MgCdZn$_2$Te$_4$ (space group I$\bar{4}$2m, no. 121)
functional: DFT (r2SCAN)
shear modulus: 18 GPa
Young's modulus: 48 GPa